Crystal  Symmetry  System  Method  Remark  Defect formation energy [eV]
Ba3Sn2P4  P21/c  neutral P vacancy, site 4e at 0.49 0.2 0.79, P-rich  r2SCAN+rVV10  -  1.58
BaRh2Ge2  I4/mmm  neutral missing Ba atom, μ_Ba at the Ba-rich limit  r²SCAN  -  3.31
sulvanite-type copper vanadium telluride  -  neutral missing vanadium atom, μ_V at the V-rich limit  r2SCAN+rVV10  -  3.51
monazite-(Nd) (neodymium(III) phosphate)  -  neutral missing O atom, in the oxygen-rich limit, 4e position at fractional coordinates 0.41, 0.21, 0.12  r²SCAN  -  4.94
strontium tin oxide  Imma  neutral missing Sr atom, μ_Sr at the Sr-rich limit  r²SCAN  Another defect let the crystal relax to a form that is 3 meV per atom lower, so the crystal is unstable at 0 K, and these numbers are for the undistorted form  10.01
cubic titanium disulphide  Fd-3m  neutral missing S atom, μ_S at the S-rich limit  r²SCAN  -  1.26
K2Ru(SO4)2·6H2O  P21/c  neutral O vacancy, site 4e at 0.32 0.57 0.51, O-rich  r²SCAN  -  2.74
Sc4BiSb3  I4/mmm  neutral missing Bi atom, μ_Bi at the Bi-rich limit  r2SCAN+rVV10  -  2.90
BaB2Se6  Cmce  neutral missing B atom, μ_B at the B-rich limit  r²SCAN  -  2.08
β-bismuth orthotantalate  -  neutral missing O atom, O-rich chemical potentials, position 2i, (x, y, z) = (0.49, 0.11, 0.18)  r²SCAN  -  4.25
Ba2PdH4  Pnma  neutral missing H atom, 8d site (0.18, 0.5, 0.66), H-rich conditions  r²SCAN  -  1.09
Ti2Ag  I4/mmm  neutral Ag vacancy, Ag-rich  r²SCAN  -  1.47